Simulation summary

transition-state theory on r2SCAN+rVV10 predicts that MoO2Cl2 adsorbed on a full inhibitor layer of (dimethylamino)trimethylsilane (bound by SiMe3(NMe2) + H* → SiC3H9* + C2H7N; 2.5 per nm²), less one molecule per cell, on (101)-oriented α-cristobalite SiO$_2$ with single ≡Si–OH groups at a surface concentration of 4.9 nm⁻² (1.63 nm² cell, gas at 10 Pa) (remark: not checked against measurements; with estimated vibrations) has a log10(equilibrium coverage) of the molecularly adsorbed species at 400 °C, as a fraction of sites and with reactions neglected of -8.2.

transition-state theory on optB88-vdW//r2SCAN+rVV10 gives benzaldehyde adsorbed on a-HfO$_2$ with a surface OH coverage of 6.7 per nm² (1.19 nm² cell, gas at 10 Pa) (remark: not checked against measurements; one patch of a glass that a learned potential made) a log10(equilibrium coverage) of the molecularly adsorbed species at 250 °C, as a fraction of sites and with reactions neglected of -1.4.

transition-state theory on r2SCAN+rVV10 predicts that (1-ethyl-1,4-cyclohexadiene)(ethylbenzene)ruthenium adsorbed on a full inhibitor layer of acetylacetone (enol) (bound by Hacac → C5H7O2* + ½ H2; 2.5 per nm²), less one molecule per cell, on clean Ru(0001) surface (1.57 nm² cell, gas at 10 Pa) (remark: not checked against measurements; with estimated vibrations) has a log10(equilibrium coverage) of the molecularly adsorbed species at 250 °C, as a fraction of sites and with reactions neglected of -3.7.

transition-state theory on r2SCAN+rVV10 predicts that Mo(CO)6 adsorbed on a full inhibitor layer of acetylacetone (enol) (bound by Hacac → C5H7O2* + ½ H2; 2.7 per nm²) on clean W(110) surface (1.48 nm² cell, gas at 10 Pa) (remark: not checked against measurements; with estimated vibrations) has a log10(equilibrium coverage) of the molecularly adsorbed species at 250 °C, as a fraction of sites and with reactions neglected of -9.2.

transition-state theory on rev-vdW-DF2//r2SCAN+rVV10 predicts that MoO2Cl2 adsorbed on a full inhibitor layer of 2,2,6,6-tetramethyl-3,5-heptanedione (enol) (bound by Hthd + OH* → C11H19O2* + H2O; 1.8 per nm²), less one molecule per cell, on amorphous Al2O3 with 7.2 OH per nm² (1.11 nm² cell, gas at 10 Pa) (remark: not checked against measurements; one patch of a glass that a learned potential made; the slab has a lower form; with estimated vibrations) has a log10(equilibrium coverage) of the molecularly adsorbed species at 400 °C, as a fraction of sites and with reactions neglected of -2.6.

transition-state theory on r2SCAN+rVV10 gives tetrakis(dimethylamido)hafnium adsorbed on a full inhibitor layer of bis(dimethylamino)dimethylsilane (bound by SiMe2(NMe2)2 + H* → SiC4H12N* + C2H7N; 2.0 per nm²), less one molecule per cell, on β-Si$_3$N$_4$(0001) with 6.0 OH/nm² and 6.0 NH/nm² (1.50 nm² cell, gas at 10 Pa) (remark: not checked against measurements; the slab has a lower form; with estimated vibrations) a log10(equilibrium coverage) of the molecularly adsorbed species at 250 °C, as a fraction of sites and with reactions neglected of -4.9.

transition-state theory on r2SCAN+rVV10 gives bis(tert-butylimido)bis(dimethylamido)molybdenum adsorbed on a full inhibitor layer of pyridine (bound by pyridine → C5H4N* + ½ H2; 4.6 per nm²), less one molecule per cell, on clean Mo(110) surface (1.54 nm² cell, gas at 10 Pa) (remark: not checked against measurements; its electronic state is in doubt; with estimated vibrations) a log10(equilibrium coverage) of the molecularly adsorbed species at 250 °C, as a fraction of sites and with reactions neglected of -8.4.

transition-state theory on optB88-vdW//r2SCAN+rVV10 gives bis(ethylcyclopentadienyl)ruthenium adsorbed on a full inhibitor layer of (dimethylamino)trimethylsilane (bound by SiMe3(NMe2) + H* → SiC3H9* + C2H7N; 2.8 per nm²), less one molecule per cell, on Cu$_2$O(100) with 5.6 bridging OH per 100 Å² (model for the native oxide on copper) (1.43 nm² cell, gas at 10 Pa) (remark: not checked against measurements; with estimated vibrations) a log10(equilibrium coverage) of the molecularly adsorbed species at 250 °C, as a fraction of sites and with reactions neglected of -4.9.

transition-state theory on r2SCAN+rVV10 predicts that bis(ethylcyclopentadienyl)ruthenium adsorbed on a full inhibitor layer of butanethiol (bound by BuSH + OH* → C4H9S* + H2O; 3.0 per nm²), less one molecule per cell, on hydroxylated monoclinic ZrO$_2$($\bar{1}$11) with 4.5 bridging OH nm⁻² (1.33 nm² cell, gas at 10 Pa) (remark: not checked against measurements; with estimated vibrations) has a log10(equilibrium coverage) of the molecularly adsorbed species at 250 °C, as a fraction of sites and with reactions neglected of -4.9.

transition-state theory on optB88-vdW//r2SCAN+rVV10 gives bis(ethylcyclopentadienyl)ruthenium adsorbed on a full inhibitor layer of iodoethane (bound by EtI → C2H5* + I*; 2.7 per nm²), less one molecule per cell, on clean Cu(111) surface (1.48 nm² cell, gas at 10 Pa) (remark: not checked against measurements; with estimated vibrations) a log10(equilibrium coverage) of the molecularly adsorbed species at 250 °C, as a fraction of sites and with reactions neglected of -3.3.

transition-state theory on r2SCAN+rVV10 gives MoO2Cl2 adsorbed on wurtzite CoO(0001) with 5.7 bridging OH per nm² (a model of cobalt's native oxide) (1.40 nm² cell, gas at 10 Pa) (remark: not checked against measurements; includes a rearrangement of the surface) a log10(equilibrium coverage) of the molecularly adsorbed species at 250 °C, as a fraction of sites and with reactions neglected of 0.0.

transition-state theory on r2SCAN+rVV10 gives tricarbonyl(1,3-cyclohexadiene)ruthenium adsorbed on TiN(111), with a full layer of O in the places of the next N, and H on one O in three (0.93 nm² cell, gas at 10 Pa) (remark: not checked against measurements) a log10(equilibrium coverage) of the molecularly adsorbed species at 250 °C, as a fraction of sites and with reactions neglected of -6.5.

transition-state theory on r2SCAN+rVV10 gives bis(cyclopentadienyl)dimethylhafnium adsorbed on AlN(0001), with NH2 on three in four of the top Al atoms and NH3 on the rest (1.00 nm² cell, gas at 10 Pa) (remark: not checked against measurements; the polar slab has an unscreened field) a log10(equilibrium coverage) of the molecularly adsorbed species at 250 °C, as a fraction of sites and with reactions neglected of -7.6.

transition-state theory on optB88-vdW//r2SCAN+rVV10 gives HfCl4 adsorbed on a full inhibitor layer of 3-hexyne (bound by hexyne → C6H9* + ½ H2; 3.4 per nm²) on clean Co(0001) surface (1.47 nm² cell, gas at 10 Pa) (remark: not checked against measurements; with estimated vibrations) a log10(equilibrium coverage) of the molecularly adsorbed species at 250 °C, as a fraction of sites and with reactions neglected of -8.3.

transition-state theory on r2SCAN+rVV10 predicts that bis(cyclopentadienyl)dihydridomolybdenum adsorbed on amorphous WO3 with 4.1 OH per nm² (a model of tungsten's native oxide) (1.46 nm² cell, gas at 10 Pa) (remark: not checked against measurements; one patch of a glass that a learned potential made) has a log10(equilibrium coverage) of the molecularly adsorbed species at 250 °C, as a fraction of sites and with reactions neglected of -1.7.

transition-state theory on ωB97M-V//r2SCAN+rVV10 gives AsH3 adsorbed on a-Si$_2$N$_2$O surface with 1.7 NH$_2$ nm⁻², 3.4 OH nm⁻² and 3.4 NH nm⁻² (1.18 nm² cell, gas at 10 Pa) (remark: not checked against measurements; one patch of a glass that a learned potential made; the slab has a lower form) a log10(equilibrium coverage) of the molecularly adsorbed species at 250 °C, as a fraction of sites and with reactions neglected of -8.0.